Simulation summary

SrPt2Ga2 [P4/nmm, no. 129] was studied in DFT (r2SCAN) (remark: elastically unstable), where its volumetric mass density equals 10.4 g/cm^3.

RbTiIO6 [P312, no. 149] was studied in r²SCAN + SOC, where its valence-band spin splitting Δ_v equals 1 meV and its conduction-band spin splitting Δ_c equals 0.00 meV.

Cs2AgU3Se8 [Cm, no. 8] was studied in r²SCAN+rVV10, where its average QTAIM charge of Cs equals 0.82 e, its average QTAIM charge of Ag equals 0.39 e, its average QTAIM charge of U equals 1.99 e and its average QTAIM charge of Se equals -1.00 e.

Within DFT (r2SCAN), In3(PO4)2 [I-43d] is found to have a C11 of 124 GPa, a C12 of 49.9 GPa and a C44 of 17.4 GPa.

Sr2Cu3GaSn4 [P-4m2, no. 115] was studied in DFT (r2SCAN), where its N(E_F) with SOC equals 0.37 per eV per atom.

NbFeAl [Imma, no. 74] was studied in DFT (r2SCAN), where its slope of ln(magnetic moment) vs. ln(volume) equals 1.40 and its bulk modulus (K) equals 161 GPa.

CsLuMo2O8 [P-3m1, no. 164] was studied in DFT (r2SCAN), where its basal-plane hole effective mass equals 18 m_0 and its c-axis hole effective mass equals 5.2 m_0.

Within DFT (r2SCAN), SrRu2Al9 [P6/mmm, no. 191] is found to have a position of the reflectivity dip of 730 nm and a minimum reflectance of the dip of 38 %.